crystal & space group & case & theory & remark & total spin magnetic moment of the cell [μB] & largest on-site spin moment [μB] \\
\hline
GeSi$_{2}$ & C2/m & neutral germanium vacancy defect, calculated in a cell of 36 atoms & PBEsol & - & 0.067 & 0.007 \\
Al$_{3}$GaN$_{4}$ & Pm$\bar{3}$m & neutral nitrogen interstitial, calculated in a cell of 32 atoms & PBE & - & 1 & 0.119 \\
In3Ga5N8 & P3m1 & Zn substituting for In (site 2 of 3), 11.1% Zn & PBE & doubtful & 0.115 & 0.013 \\
InAl$_{4}$N$_{5}$ & R$\bar{3}$m & neutral aluminum vacancy defect (site 2 of 2), calculated in a cell of 40 atoms & PBEsol & doubtful & 0.002 & 0.000 \\
4H-ZnS & P6$_{3}$mc & chlorine at the sulfur position (site 2 of 2), doped with 25% chlorine and biaxially strained by +2.4% in the (0001) plane & r²SCAN & doubtful & 0.225 & 0.053 \\
InAlO$_{3}$ & R32 & cadmium at the aluminum position, x_Cd = 25% & PBE+D3(BJ) & - & 1 & 0.117 \\
rhombohedral BaTiO$_{3}$ & R3m & nitrogen at the oxygen position, x_N = 8.33% & PBE & - & 1 & 0.470 \\
MgB$_{2}$TiO$_{6}$ & R$\bar{3}$ & neutral titanium on the magnesium site, calculated in a cell of 40 atoms & TPSS & - & 2 & 0.792 \\